First-principles data

Calculations on gaseous MoCpF (name: (cyclopentadienyl)fluoromolybdenum) with B2GP-PLYP-D3(BJ)//ωB97X-D3(BJ) (remark: the singlet is spin-contaminated, so the true gap is probably about twice this) yield an electronic energy of the singlet relative to the triplet of 0.20 eV.
Calculations on gaseous Ti(NEtMe)3⁻ (triplet, anion of: tris(ethylmethylamido)titanium) with B2GP-PLYP-D3(BJ)//ωB97X-D3(BJ) (remark: the singlet is spin-contaminated, so the true gap is probably about twice this) yield an electronic energy of the singlet relative to the triplet of 0.17 eV.
With r2SCAN-D4//ωB97X-D3(BJ), we obtain for gaseous Rh(NH3)⁻ (triplet, anion of: amminerhodium) (remark: the singlet is spin-contaminated, so the true gap is probably about twice this; more diffuse functions might bind the anion more; the ion is at best metastable) an electronic energy of the singlet relative to the triplet of 0.42 eV.
With ωB97M-V//ωB97X-D3(BJ), we obtain for gaseous VCl3(NMe2)⁻ (triplet, anion of: trichloro(dimethylamido)vanadium) (remark: the singlet is spin-contaminated, so the true gap is probably about twice this) an electronic energy of the singlet relative to the triplet of 0.52 eV.
Calculations on gaseous TiF2 (name: titanium difluoride) with ωB97M-V//ωB97X-D3(BJ) (remark: the singlet is spin-contaminated, so the true gap is probably about twice this) yield an electronic energy of the singlet relative to the triplet of 0.33 eV.
With ωB97M-V//ωB97X-D3(BJ), we obtain for gaseous ZrMe(OMe) (name: methoxo(methyl)zirconium) (remark: the singlet is spin-contaminated, so the true gap may differ much; a ground state's spin is unsure) an electronic energy of the singlet relative to the triplet of -0.04 eV.
With B2GP-PLYP-D3(BJ)//ωB97X-D3(BJ), we obtain for gaseous TaCl3Br⁻ (triplet, anion of: bromotrichlorotantalum) (remark: the singlet is spin-contaminated, so the true gap may differ much; a ground state's spin is unsure) an electronic energy of the singlet relative to the triplet of 0.11 eV.
Calculations on gaseous RhBr4⁻ (triplet, anion of: rhodium tetrabromide) with B2GP-PLYP-D3(BJ)//ωB97X-D3(BJ) (remark: a ground state's spin is unsure) yield an electronic energy of the singlet relative to the triplet of -0.02 eV.
With PBE0-D3(BJ)//ωB97X-D3(BJ), we obtain for gaseous IrO3⁻ (triplet, anion of: iridium trioxide) (remark: the singlet is spin-contaminated, so the true gap is probably about twice this) an electronic energy of the singlet relative to the triplet of 0.37 eV.
Calculations on gaseous TeO (name: tellurium monoxide) with B2GP-PLYP-D3(BJ)//ωB97X-D3(BJ) (remark: the singlet is spin-contaminated, so the true gap is probably about twice this) yield an electronic energy of the singlet relative to the triplet of 0.27 eV.
With ωB97M-V//ωB97X-D3(BJ), we obtain for gaseous TiCp⁺ (triplet, cation of: (cyclopentadienyl)titanium) (remark: the singlet is spin-contaminated, so the true gap is probably about twice this) an electronic energy of the singlet relative to the triplet of 0.38 eV.
Calculations on gaseous SiMe⁻ (triplet, anion of: methylsilicon) with r2SCAN-D4//ωB97X-D3(BJ) (remark: the singlet is spin-contaminated, so the true gap is probably about twice this) yield an electronic energy of the singlet relative to the triplet of 0.17 eV.
With r2SCAN-D4//ωB97X-D3(BJ), we obtain for gaseous Sn(O2CH)⁻ (triplet, rearranged, anion of: (formato)tin) (remark: the singlet is spin-contaminated, so the true gap is probably about twice this) an electronic energy of the singlet relative to the triplet of 0.20 eV.
Calculations on gaseous NbCl4⁻ (triplet, anion of: niobium tetrachloride) with r2SCAN-D4//ωB97X-D3(BJ) (remark: the singlet is spin-contaminated, so the true gap is probably about twice this) yield an electronic energy of the singlet relative to the triplet of 0.44 eV.
Calculations on gaseous WCl3⁺ (triplet, cation of: tungsten trichloride) with ωB97M-V//ωB97X-D3(BJ) (remark: the singlet is spin-contaminated, so the true gap may differ much; a ground state's spin is unsure) yield an electronic energy of the singlet relative to the triplet of 0.00 eV.
With ωB97M-V//ωB97X-D3(BJ), we obtain for gaseous TiClI (name: chloroiodotitanium) (remark: the singlet is spin-contaminated, so the true gap is probably about twice this) an electronic energy of the singlet relative to the triplet of 0.36 eV.
With PBE0-D3(BJ)//ωB97X-D3(BJ), we obtain for gaseous Si(OH)⁻ (triplet, anion of: hydroxosilicon) (remark: the singlet is spin-contaminated, so the true gap is probably about twice this) an electronic energy of the singlet relative to the triplet of 0.17 eV.
With ωB97M-V//ωB97X-D3(BJ), we obtain for gaseous Ta(NEt2) (name: (diethylamido)tantalum) (remark: the singlet is spin-contaminated, so the true gap is probably about twice this) an electronic energy of the singlet relative to the triplet of 0.34 eV.
With B2GP-PLYP-D3(BJ)//ωB97X-D3(BJ), we obtain for gaseous SnBr⁻ (triplet, anion of: tin monobromide) (remark: the singlet is spin-contaminated, so the true gap is probably about twice this) an electronic energy of the singlet relative to the triplet of 0.24 eV.
Calculations on gaseous TaMe2⁻ (triplet, anion of: dimethyltantalum) with B2GP-PLYP-D3(BJ)//ωB97X-D3(BJ) (remark: the singlet is spin-contaminated, so the true gap is probably about twice this; a ground state's spin is unsure; spin-contaminated) yield an electronic energy of the singlet relative to the triplet of 0.13 eV.
Calculations on gaseous ReS2⁺ (triplet, cation of: rhenium disulfide) with r2SCAN-D4//ωB97X-D3(BJ) (remark: the singlet is spin-contaminated, so the true gap may differ much; a ground state's spin is unsure) yield an electronic energy of the singlet relative to the triplet of 0.11 eV.
Calculations on gaseous ReCl4⁺ (triplet, cation of: rhenium tetrachloride) with r2SCAN-D4//ωB97X-D3(BJ) (remark: the singlet is spin-contaminated, so the true gap is probably about twice this) yield an electronic energy of the singlet relative to the triplet of 0.31 eV.
With PBE0-D3(BJ)//ωB97X-D3(BJ), we obtain for gaseous Sn(acac)⁻ (triplet, anion of: (acetylacetonato)tin) (remark: the singlet is spin-contaminated, so the true gap is probably about twice this; a ground state's spin is unsure) an electronic energy of the singlet relative to the triplet of 0.04 eV.
With r2SCAN-D4//ωB97X-D3(BJ), we obtain for gaseous Mo(MeCp)2 (name: bis(methylcyclopentadienyl)molybdenum) (remark: the singlet is spin-contaminated, so the true gap is probably about twice this) an electronic energy of the singlet relative to the triplet of 0.29 eV.